DFT results

Crystal, Symmetry, Case, Theory, Remark, Result
CsRbCuAuCl6, I-4m2, -, TASK, -, electron band mass 0.49 m0
Al2SnO5, Cmcm, "neutral Al vacancy defect, 48-atom simulation cell", HSE, -, computed largest spacing between adjacent energy levels near the Fermi level 2.156 eV; computed electronic gap between occupied and empty levels 2.156 eV; M_tot per cell 3 μB; largest local magnetic moment (spin contribution) 0.777 μB
KAuS3, C2/c, "Cs-for-K substitution, 1 out of 6", MACE-MPA-0 (machine-learned potential), doubtful: it relaxed to a cell whose proportions differ from the given one's by over 8%, substitution energy E_sub -0.1 eV
FeNi4Zn3, P4/mmm, "Pt substituting for Ni (next to 4 Ni and 8 Zn), 6.25% Pt", GAM, -, N(E) within ~0.4 eV of E_F 0.524 states/eV per atom; spin polarization around the Fermi energy -34.22 %; M_tot per cell 14.77 μB; largest local magnetic moment (spin contribution) 2.947 μB
Zr4CoGa, P4/mcc, -, vdW-DF-C09, -, N(E) within ~0.4 eV of E_F 1.275 states/eV per atom
YbPtSb, F-43m, "(110) surface, 11.5 Å film", HSE, doubtful: it includes the strain energy of another functional's geometry, specific surface energy 0.7 J/m²
Sc4CNO2, I4/mmm, "Bi-for-Sc substitution (next to 1 C, 1 N and 4 O), 1 out of 16", r²SCAN, -, N(E) within ~0.4 eV of E_F 0.234 states/eV per atom
CaNi3PdGa6, Amm2, -, PBEsol+DMFT, -, long-time d-shell moment in the paramagnet (maximum over sites) 0.064 μB; largest unscreened (instantaneous) d-shell local moment 0.974 μB; quasiparticle mass enhancement 1.135
BaSr2Cu, R-3m, -, r²SCAN, -, unit-cell parameter a 4.440 Å; cell length c 33.04 Å; mass per unit volume 3.321 g/cm^3; avg. NN distance r_NN 3.430 Å; smallest interatomic separation 3.093 Å
MgSn4Te5, C2/m, -, GGA-PBEsol, -, unit-cell parameter a 7.615 Å; cell parameter along the b axis 4.415 Å; cell length c 18.11 Å
PH4Br, P4/nmm, "free-standing 2D crystal, 2-layer", TASK, -, electron band mass 0.92 m0
Ba2MgAsSb, Cmc21, -, PET-MAD-S 1.6 (machine-learned potential), -, volume per atom 35 Å3/atom
Ti5In4Al, P4/mmm, -, SevenNet-l3i5 (machine-learned potential), -, K_0 105 GPa
Ga3N2P, P31m, "(10-10) face, t_film = 5.1 Å", r²SCAN, -, IP 5.8 eV
MgScNi, P4/mmm, -, r²SCAN, -, N(E) within ~0.4 eV of E_F 0.606 states/eV per atom
PdAuAgIn, I-4m2, "(100) surface, 6.2 Å film", r²SCAN+SOC, -, N(E) within ~0.2 eV of E_F 0.346 states/eV per atom
RuPtAl2, P4/mmm, "neutral Pt-on-Al antisite, 32-atom cell", r²SCAN, -, mean radial displacement of the defect's first coordination shell (positive outward) 0.060 Å; displacement d_max of the most displaced host atom 0.073 Å
CaPt4Ge2, P42/mnm, "neutral interstitial H, 28-atom simulation cell", GGA-PBEsol, -, N(E) within ~0.4 eV of E_F 0.402 states/eV per atom
Rb2Ni3S4, Fmmm, "neutral S vacancy, 36-atom cell, from the pure elements", GGA-PBEsol, -, energy of formation 2.2 eV
L10 PdCd, -, -, GGA-PBEsol, -, N(E) within ~0.4 eV of E_F 0.281 states/eV per atom
LaF3, P63/m, "Zr-for-La substitution, 1 out of 12", r²SCAN+D3(BJ), -, M_tot per cell 1 μB; largest local magnetic moment (spin contribution) 0.560 μB
TiFe3C, Pm-3m, -, r²SCAN, -, N(E) within ~0.4 eV of E_F 0.537 states/eV per atom
Ta2VPd9, P4/mmm, -, DFT-LDA, not the ground state, N(E) within ~0.4 eV of E_F 0.921 states/eV per atom; spin polarization around the Fermi energy 45.62 %; largest local magnetic moment (spin contribution) 2.057 μB
Pd4CuSn, C2/m, "(100) face, t_film = 9.0 Å", GGA-PBEsol, -, computed bandgap energy 0.0 eV
fluorite-type AuIn2, -, "As-for-Au substitution, 1 out of 8", GGA-PBEsol, -, N(E) within ~0.4 eV of E_F 0.333 states/eV per atom
InGaAlAs3, C2, "neutral Ga-on-As antisite (next to 2 Al, 1 Ga and 1 In), 36-atom cell, from the pure elements", r²SCAN, -, energy of formation 2.7 eV
BaCaAu10, Pmmm, "neutral antisite Ca on the Au sublattice (site 4 of 5), 24-atom simulation cell", r²SCAN+SOC, -, N(E) within ~0.4 eV of E_F 0.387 states/eV per atom
KHSe3, P-1, "neutral Se vacancy defect (4-fold site), 30-atom simulation cell", GGA-PBEsol, -, computed largest spacing between adjacent energy levels near the Fermi level 0.925 eV; computed electronic gap between occupied and empty levels 0.925 eV
RbNaSe, P4/nmm, -, r²SCAN, -, volume per atom 31 Å3/atom
TaCrMo4, P2/m, -, AM05, -, N(E) within ~0.4 eV of E_F 0.605 states/eV per atom
LaIrPtSi2, P4/nmm, "(100) face, t_film = 8.4 Å", vdW-DF-cx, -, electron work function 4.0 eV
Hf4NiAl, P4/mcc, "(101) face, t_film = 8.1 Å", HSE, -, computed bandgap energy 0.0 eV